Calculations on GaBP2 (space group P-4m2) with PET-MAD-S 1.6 (machine-learned potential) (remark: doubtful: the cell and its end members may not have kept one structure) yield an energy relative to the composition-weighted average of GaP and BP in their F-43m forms of 223.3 meV per atom.